Calculated properties

We ran r2SCAN+rVV10 on a surface In atom (bonded to 3 As, and to S of the adsorbate; 0.2 Å below the adsorbate-free surface's top heavy atom) beside the adsorbed product of the step H2S → SH* + H* (H2S dissociates at a bond to H) on bare InAs(110) (coverage 0.64 per nm²) (remark: the product may have lower forms) and found that its shortest bond length In-As is 2.62 Å, its longest bond length In-As is 2.75 Å and its bond length In-S (to the adsorbate) is 2.43 Å.